DFT results

r²SCAN+rVV10 run on monoclinic Rb2PoSe4 (#12) finished: mean on site force constant (Rb) = 30 N/m, mean on site force constant (Po) = 87 N/m, mean on site force constant (Se) = 89 N/m